First-principles data

crystal	symmetry	method	result
PmCrWO₆	P-31c, No. 163	r2SCAN+U	magnitude of the Cr spin magnetic moment with spin-orbit coupling, excluding 4f moments 2.43 μB; net non-4f spin moment including spin–orbit interaction 3.00 μB per formula unit
Ti₂CuGa	P4/mmm, No. 123	r2SCAN	⟨ε2^inter⟩ (800–2500 nm) 30
MnPd₁₂Bi₃	P4/mmm, No. 123	r2SCAN	Mn 3d PDOS at EF (states/eV/Mn atom) 0.057; Pd 4d PDOS at EF (states/eV/Pd atom) 0.19; Bi 6s PDOS at EF (states/eV/Bi atom) 0.024; Bi 6p PDOS at EF (states/eV/Bi atom) 0.38
NbVNi4	C2/m	r2SCAN	mean net atomic charge of Nb from Bader analysis 1.07 e; mean net atomic charge of V from Bader analysis 0.99 e; mean net atomic charge of Ni from Bader analysis -0.51 e